DFT results

| formula | system | theory | remark | stable charge with the Fermi level at the VBM of amorphous ZrO2 [e] | stable charge with the Fermi level at the CBM of amorphous ZrO2 [e] |
|---|---|---|---|---|---|
| V_O near the a-ZrO2/a-Al2O3 interface | at a depth of 2.0 Å in amorphous ZrO2 from interface 1, 3-fold coordinated by Zr | TASK | one site in one model; shallow levels aren't counted; the defect moves or rebonds away from this site; a lower structure may be missing | 2 | -2 |